Calculated properties

At the PBEsol level, a neutral F vacancy in PbFCl-type BaFCl (24-atom simulation cell, with respect to the elemental phases) shows an energy of formation of 6.3 eV.
According to HSE06, the (11-20) surface of Nb3MoAl2C2 [P3m1] (6.1 Å film) has a WF of 3.5 eV.
At the HSE06 level, the (001) surface of Sc2Ta3C4 [C2/m] (6.9 Å film) shows a calculated band gap E_g of 0.0 eV.
At the HSE06 level, tetragonal La₈SiSb₅ [I4̄] shows a density of states N(E) averaged over approximately E_F ± 0.4 eV of 0.784 states/eV per atom.
At the WC level, tetragonal CaRhCoP₂ [I4̄m2] shows a density of states N(E) averaged over approximately E_F ± 0.4 eV of 0.606 states/eV per atom, a spin polarisation of the electronic states near the Fermi level of 5.95 % and a maximum site-projected spin moment of 0.671 μB.
At the r2SCAN level, pyrite platinum pernitride shows a hole conductivity effective mass (directional harmonic mean) of 0.271 m_0.
At the r2SCAN level, the (1 0 0) face of monoclinic PtAu₃In₂ [C2/m] (film thickness 12.7 Å) shows a calculated band gap E_g of 0.0 eV.
According to PBEsol, tetragonal Mn₂Co [I4₁/amd] (remark: not the ground state; doubtful) has a magnetic moment of 0.2 μ_B/atom.
At the PBEsol level, Si substituting for Sn in Gd3SnO [C222] (1 in 6) shows a lattice parameter a of 6.720 Å, a unit-cell edge length b of 6.726 Å, a c-axis lattice parameter of 4.720 Å, an average distance from the dopant site to its 12 nearest neighbors of 3.303 Å and a volume change per atom of -1.130 %.
At the SevenNet-l3i5 (machine-learned potential) level, Pb replacing Al (site 2 of 2) in tetragonal MgZr₁₂Al₃ [P4/mmm] (1 in every 6 substituted) shows a ΔE_sub of 0.6 eV.
According to r2SCAN, a neutral F vacancy (site 1 of 6) in a sheet of CaSb₂F₁₂ (30-atom simulation cell, with respect to the elemental phases) (remark: doubtful: it includes the strain energy of another functional's geometry) has an energy of formation of 4.0 eV.
At the SevenNet-l3i5+D3(BJ) (machine-learned potential) level, monoclinic Sb₂Te₂Se₃ [C2/m] (remark: doubtful: it relaxed to a cell whose proportions differ from the given one's by over 8%) shows a bulk modulus of 15 GPa.
At the HSE06 level, the (0 1 0) face of monoclinic Ag₂SiTe₃ [Cc] (film thickness 6.6 Å) shows an electron affinity (EA) of 4.6 eV.
According to AM05, W replacing Ni in L12 Ni₃Sn (1 in every 24 substituted) has a density of states N(E) averaged over approximately E_F ± 0.4 eV of 0.774 states/eV per atom.
At the PET-MAD-S 1.6 (machine-learned potential) level, a neutral P vacancy in monoclinic La₃NPBi [P2₁/m] (24-atom simulation cell, with respect to the elemental phases) shows an energy of formation of 4.0 eV.
According to HSE06, La2Ni2O5 [C2/c] has a calculated widest band gap in the vicinity of the Fermi level of 2.819 eV, a calculated energy gap between occupied and unoccupied states of 2.819 eV and a maximum site-projected spin moment of 1.706 μB.
At the HISS level, a neutral Ni vacancy in hexagonal Mo₃Ru₂Ni [P6̄m2] (supercell of 54 atoms) shows a density of states N(E) averaged over approximately E_F ± 0.4 eV of 0.588 states/eV per atom.
At the vdW-DF-cx level, the (110) surface of VS [Pnma] (4.1 Å film) (remark: doubtful: it includes the strain energy of another functional's geometry) shows a surface energy per unit area of 1.6 J/m^2.
According to r2SCAN+D3(BJ), a neutral P vacancy in tetragonal CsZn₄P₂As [P4/mmm] (32-atom simulation cell, with respect to the elemental phases) (remark: doubtful) has an energy of formation of 2.5 eV.
According to r2SCAN, the (1 1 0) face of tetragonal Mg₄TiPt₅ [P4/mmm] (film thickness 8.3 Å) has a density of states N(E) averaged over approximately E_F ± 0.2 eV of 0.440 states/eV per atom.
At the r2SCAN level, the (101̄0) face of hexagonal La₃FeAl₃Si₂ [P6̄2m] (film thickness 18.3 Å) shows a surface energy per unit area of 1.0 J/m^2.
According to HSE06, tetragonal La₂Y₃SbO₈I₂ [I4mm] has a density ρ of 5.790 g/cm³, a nearest-neighbor distance averaged over all atoms of 2.369 Å, a lattice parameter a of 5.602 Å, a c-axis lattice parameter of 19.16 Å, a mean Y–neighbor distance (4 nearest neighbors) of 2.200 Å and a mean Sb–neighbor distance (4 nearest neighbors) of 2.111 Å.
At the vdW-DF2 level, a two-dimensional (2D) nanosheet of orthorhombic tin telluride [Pnma] (2 monolayers) shows an ionization potential of 4.9 eV.
At the PBEsol level, Cu replacing Ga in gallium nitride (1 in every 18 substituted) shows a net spin magnetic moment per cell of 2 μB and a maximum site-projected spin moment of 0.655 μB.
Measurements on undoped V2O5 (Pmmn) find a band gap of 2.35 eV. According to HSE06, Zn replacing vanadium in shcherbinaite (vanadium pentoxide) (1 in every 8 substituted) has a calculated widest band gap in the vicinity of the Fermi level of 1.165 eV, a calculated energy gap between occupied and unoccupied states of 0.497 eV, a net spin magnetic moment per cell of 3 μB and a maximum site-projected spin moment of 1.514 μB.
According to r2SCAN, C replacing O in rhombohedral Ba₂BiTaO₆ [R3̄] (1 in every 18 substituted) has a net spin magnetic moment per cell of 2 μB and a maximum site-projected spin moment of 1.298 μB.
According to r2SCAN+SOC, La3GeS2 [P-3m1] has a density of states N(E) averaged over approximately E_F ± 0.4 eV of 0.427 states/eV per atom.
At the r2SCAN+rVV10 level, Si substituting for Sn in α-SnO [P4/nmm] (1 in 16) shows a ΔE_sub of 0.3 eV.
At the PBEsol level, Se replacing Ge in zincblende Si₀.₅Ge₀.₅ (1 in every 27 substituted) (remark: doubtful) shows a ΔE_sub of 1.1 eV.
According to BLYP+U, a neutral Mg vacancy (site 1 of 4) in tetragonal Mg₇NiO₈ [P4/mmm] (supercell of 32 atoms) has a calculated energy gap between occupied and unoccupied states of 0.000 eV.
At the PBEsol level, Sr3Hf3HO8 [P1] (close pair) (remark: doubtful: the cells may differ in a second way, such as a distortion that only some of them made, so their differences needn't come from the stated change) shows a calculated widest band gap in the vicinity of the Fermi level of 3.326 eV and a calculated energy gap between occupied and unoccupied states of 0.143 eV.
According to PBEsol, hexagonal PtAu [P6₃/mmc] has an E_f of 0.0 eV/atom.